r2SCAN run on Ga2TiZn (#123) finished: theoretical E_gap = 0.0 eV
r²SCAN+rVV10 run on Ba4InP4 (#137) finished: mean Bader atomic volume of barium = 29.5 Å³, mean Bader atomic volume of indium = 18.7 Å³, mean Bader atomic volume of phosphorus = 39.6 Å³
r2SCAN run on Bi2F2O9Rb2Se3 (#8) finished: average Bader charge of Rb = 0.89 e, average Bader charge of Bi = 2.13 e, average Bader charge of Se = 2.02 e, average Bader charge of O = -1.17 e, average Bader charge of F = -0.79 e
r²SCAN+U run on ZnNiP2O7 (P-1) finished: theoretical hydrostatic deformation potential of the lowest direct gap (dE/d ln V) = -4.90 eV, log-log slope of magnetic moment versus volume = -0.02, hydrostatic bulk modulus = 78.7 GPa
r²SCAN+U+rVV10 run on cesium nickel bromide (#194) finished: effective mass of holes in the a–b plane = 2.3 m0, hole effective mass along [001] = 4.6 m0
HSE06 run on Cl6GaNaPa (#163) finished: theoretical E_gap = 3.4 eV
r²SCAN+rVV10 run on Ce2KS4 (#62) finished: shortest Ce–S distance = 2.74 Å, shortest K–S distance = 3.24 Å
r2SCAN run on Ca8Mg2Pd (#12) finished: density of states at the Fermi level = 1.00 per eV per atom
r2SCAN run on Mg3Sn7 (#12) finished: volume per atom = 25 A^3/atom
r2SCAN run on Ba3Ag2Ge4 (C2/m) finished: average Bader charge of Ba = 1.28 e, average Bader charge of Ag = -0.50 e, average Bader charge of Ge = -0.71 e
r2SCAN run on Mg5Ni6Sn (#65) finished: abs(m_spin) on Ni (SOC) = 0.24 Bohr magnetons, net spin magnetic moment including spin–orbit interaction = 1.24 μB per formula unit
r2SCAN run on Ag3BaGa (#74) finished: ε2^inter(0.5 eV) = 70, ε2^inter(0.75 eV) = 47, ε2^inter(1 eV) = 28, ε2^inter(1.25 eV) = 23, ε2^inter(1.5 eV) = 20, ε2^inter(2 eV) = 16
r2SCAN run on HfTaTi4 (#12) finished: volume per atom = 19 A^3/atom
r2SCAN run on Zr2Rh3In (P-3m1) finished: ε2^inter(3 eV) = 19, ε2^inter(5 eV) = 12
r²SCAN+rVV10 run on MnNp2Rb2Te6 (#12) finished: spontaneous magnetization = 0.30 T, spin polarization at the Fermi level = 100 %
r²SCAN+rVV10 shifted to the HSE06 gap run on Cs3Nd2S6Sm (#12) (remark: 4f levels left out) finished: E_onset (direct absorption, α = 1/μm) = 3.41 eV, theoretical E_onset − Eg = 0.42 eV, E_onset (direct absorption, α = 10/μm) = 3.57 eV, α_direct at λ = 589 nm = 0.00 per μm, ideal solar cell efficiency η (thickness L = 0.5 μm, direct absorption) = 1.5 %
r2SCAN run on Cm6ZrO12 (#148) finished: per-atom electron population of the occupied O(2p) states = 4.8, occupied O 2p band centre relative to EF = -3.00 eV
r2SCAN run on Gd5Ru2O12 (C2/m) finished: ⟨μ_spin(Ru)⟩ including induced moments = 2.5 Bohr magnetons
r²SCAN+SOC run on K3Sb2Te6Y (#12) finished: SOC-induced valence-band spin splitting = 0.00 meV, spin-splitting parameter α of the valence band = 0.00 eV Å, CB spin splitting = 0.00 meV, spin-splitting coefficient α for conduction electrons = 0.00 eV Å
r2SCAN run on Al2CaIrRh (#129) finished: L* value = 81, color coordinate a* = 0.00, CIELAB b* (+ yellow, − blue) = 2, colour coordinate C* (CIELAB) = 2
r²SCAN+rVV10 run on Pu2Br5 (P21/m) finished: magnetization M = 1.6 μB per atom
r²SCAN+rVV10 run on indium sulfide iodide (#59) finished: shortest In–S distance = 2.62 Å, shortest In–I distance = 2.90 Å
r²SCAN+rVV10 run on Ba2OSe (P4/nmm) finished: volume per atom = 29 A^3/atom
r2SCAN run on GaMg3Rh (#63) finished: volume-specific absorption cross-section σ_abs/V of a small sphere in H₂O (400–700 nm) = 16 μm²/μm³, volume-specific absorption cross-section σ_abs/V of a small sphere in H₂O (700–1350 nm) = 5.1 μm²/μm³